Calculated properties

PdO2F [C222_1, no. 20]
functional: PBEsol
density: 5.717 g/cm³
mean distance to the nearest neighbour: 1.667 Å
lattice constant a: 5.624 Å
lattice constant b: 6.445 Å
lattice constant c: 5.046 Å
mean distance from the Pd site to its 4 nearest neighbours: 2.021 Å

K2ZrTaO6 [Fm-3m, no. 225]
functional: HSEsol
Poisson's ratio (Hill average): 0.263
longitudinal speed of sound in a polycrystal: 7.551 km/s
transverse speed of sound in a polycrystal: 4.280 km/s
elastic Debye temperature: 597.8 K

ordered Mg0.375Hg0.125Zn0.5Te [P3m1, no. 156]
functional: r2SCAN
formation energy: -0.7 eV/atom

Ir3Si2 [P-3m1, no. 164], under biaxial strain of -1% in the (0001) plane
functional: r2SCAN
volume: 14 Å³/atom